monoclinic HfO2 (space group #14), O vacancy defect, 4-fold Hf-coordinated O site, mean distance 2.20 Å, total magnetic moment 0 μB for q = 0 and 1 μB for q = -1; HISS (remark: such values missed their lab check); Franck–Condon relaxation energy in charge state 0 after a vertical transition from charge state -1 0.86 eV; mean number of phonons emitted (Huang–Rhys factor) on relaxing in charge state 0 from the charge -1 geometry 23; effective phonon energy at charge 0, 0/-1 configuration coordinate 29 meV; Franck–Condon relaxation energy in charge state -1 after a vertical transition from charge state 0 0.77 eV; mean number of phonons emitted (Huang–Rhys factor) on relaxing in charge state -1 from the charge 0 geometry 20; effective phonon energy at charge -1, 0/-1 configuration coordinate 29 meV
InP, In-site Fe, total magnetic moment 5 μB for q = 0 and 4 μB for q = -1; HISS (remark: this level is far from its measurements; such values missed their lab check); Franck–Condon relaxation energy in charge state 0 after a vertical transition from charge state -1 0.15 eV; mean number of phonons emitted (Huang–Rhys factor) on relaxing in charge state 0 from the charge -1 geometry 5.8; effective phonon energy at charge 0, 0/-1 configuration coordinate 23 meV; Franck–Condon relaxation energy in charge state -1 after a vertical transition from charge state 0 0.15 eV; mean number of phonons emitted (Huang–Rhys factor) on relaxing in charge state -1 from the charge 0 geometry 5.8; effective phonon energy at charge -1, 0/-1 configuration coordinate 23 meV
Si, Te-vacancy complex, total magnetic moment 1 μB for q = +1 and 2 μB for q = 0; DD-r2SCAN (remark: the spin is unsure; such values missed their lab check); Franck–Condon relaxation energy in charge state +1 after a vertical transition from charge state 0 0.15 eV; mean number of phonons emitted (Huang–Rhys factor) on relaxing in charge state +1 from the charge 0 geometry 12; effective phonon energy at charge +1, +1/0 configuration coordinate 13 meV; Franck–Condon relaxation energy in charge state 0 after a vertical transition from charge state +1 0.22 eV; mean number of phonons emitted (Huang–Rhys factor) on relaxing in charge state 0 from the charge +1 geometry 16; effective phonon energy at charge 0, +1/0 configuration coordinate 14 meV
GaN, N-site Si, total spin moment of 1 μB in the +2 charge state and 2 μB in the +1 charge state, with a metastable structure in the +1 charge state; HSE06 (remark: it has rearranged away from the named sites; one charge is never the lowest (negative U); the same atoms are lower as another defect; such values missed their lab check); Franck–Condon relaxation energy in charge state +2 after a vertical transition from charge state +1 0.67 eV; mean number of phonons emitted (Huang–Rhys factor) on relaxing in charge state +2 from the charge +1 geometry 26; effective phonon energy at charge +2, +2/+1 configuration coordinate 21 meV; Franck–Condon relaxation energy in charge state +1 after a vertical transition from charge state +2 0.77 eV; mean number of phonons emitted (Huang–Rhys factor) on relaxing in charge state +1 from the charge +2 geometry 28; effective phonon energy at charge +1, +2/+1 configuration coordinate 24 meV
β-Si3N4, nitrogen–silicon divacancy, 3-fold Si-coordinated N site, mean distance 1.73 Å, total magnetic moment 3 μB for q = +2 and 2 μB for q = +1; HISS (remark: the same atoms are lower as another defect; the spin is unsure; such values missed their lab check); Franck–Condon relaxation energy in charge state +2 after a vertical transition from charge state +1 0.94 eV; mean number of phonons emitted (Huang–Rhys factor) on relaxing in charge state +2 from the charge +1 geometry 12; effective phonon energy at charge +2, +2/+1 configuration coordinate 71 meV; Franck–Condon relaxation energy in charge state +1 after a vertical transition from charge state +2 0.92 eV; mean number of phonons emitted (Huang–Rhys factor) on relaxing in charge state +1 from the charge +2 geometry 11; effective phonon energy at charge +1, +2/+1 configuration coordinate 76 meV
Ge, substitutional N, total magnetic moment 0 μB for q = +1 and 1 μB for q = 0; DD-r2SCAN (remark: such values missed their lab check); Franck–Condon relaxation energy in charge state +1 after a vertical transition from charge state 0 0.03 eV; mean number of phonons emitted (Huang–Rhys factor) on relaxing in charge state +1 from the charge 0 geometry 1.5; effective phonon energy at charge +1, +1/0 configuration coordinate 19 meV; Franck–Condon relaxation energy in charge state 0 after a vertical transition from charge state +1 0.03 eV; mean number of phonons emitted (Huang–Rhys factor) on relaxing in charge state 0 from the charge +1 geometry 1.5; effective phonon energy at charge 0, +1/0 configuration coordinate 19 meV
alpha-quartz SiO2 (space group P3221), Cr on Si's site, net spin 2 μB at charge 0 and 3 μB at charge -1; r2SCAN (remark: such values missed their lab check); Franck–Condon relaxation energy in charge state 0 after a vertical transition from charge state -1 1.49 eV; mean number of phonons emitted (Huang–Rhys factor) on relaxing in charge state 0 from the charge -1 geometry 50; effective phonon energy at charge 0, 0/-1 configuration coordinate 25 meV; Franck–Condon relaxation energy in charge state -1 after a vertical transition from charge state 0 1.51 eV; mean number of phonons emitted (Huang–Rhys factor) on relaxing in charge state -1 from the charge 0 geometry 46; effective phonon energy at charge -1, 0/-1 configuration coordinate 27 meV
4H-SiC, Si-site Ag, hexagonal Si site, spin moment 2 μB in charge state +1 and 3 μB in charge state 0; HISS (remark: such values missed their lab check); Franck–Condon relaxation energy in charge state +1 after a vertical transition from charge state 0 0.23 eV; mean number of phonons emitted (Huang–Rhys factor) on relaxing in charge state +1 from the charge 0 geometry 3.5; effective phonon energy at charge +1, +1/0 configuration coordinate 50 meV; Franck–Condon relaxation energy in charge state 0 after a vertical transition from charge state +1 0.24 eV; mean number of phonons emitted (Huang–Rhys factor) on relaxing in charge state 0 from the charge +1 geometry 3.5; effective phonon energy at charge 0, +1/0 configuration coordinate 52 meV
monoclinic InGaZnO4 (space group #10), N interstitial, cation-ordered cell, M = 1 μB at charge +2, M = 2 μB at charge +1, metastable structure in charge state +2; r2SCAN (remark: one charge is never the lowest (negative U); one charge would lose its carrier to a band; from an extrapolated curve; such values missed their lab check); Franck–Condon relaxation energy in charge state +2 after a vertical transition from charge state +1 1.19 eV; mean number of phonons emitted (Huang–Rhys factor) on relaxing in charge state +2 from the charge +1 geometry 39
beta-Ga2O3 (space group #12), Ga-site Tc, 6-fold O-coordinated Ga site, mean distance 2.00 Å, total magnetic moment 3 μB for q = +1 and 2 μB for q = 0; r2SCAN (remark: from an extrapolated curve; such values missed their lab check); Franck–Condon relaxation energy in charge state 0 after a vertical transition from charge state +1 0.73 eV; mean number of phonons emitted (Huang–Rhys factor) on relaxing in charge state 0 from the charge +1 geometry 13
sapphire (Al2O3), O-site P, total magnetic moment 0 μB for q = +7 and 1 μB for q = +6; HSE06 (remark: it has rearranged away from the named sites; one charge is never the lowest (negative U); the same atoms are lower as another defect; an unsure charge correction; such values missed their lab check); Franck–Condon relaxation energy in charge state +7 after a vertical transition from charge state +6 1.85 eV; mean number of phonons emitted (Huang–Rhys factor) on relaxing in charge state +7 from the charge +6 geometry 33; effective phonon energy at charge +7, +7/+6 configuration coordinate 49 meV; Franck–Condon relaxation energy in charge state +6 after a vertical transition from charge state +7 1.66 eV; mean number of phonons emitted (Huang–Rhys factor) on relaxing in charge state +6 from the charge +7 geometry 31; effective phonon energy at charge +6, +7/+6 configuration coordinate 45 meV